Computed values

MoTaN in P4/nmm
functional: linear response in r2SCAN
r2SCAN electron-phonon coupling strength: 0.41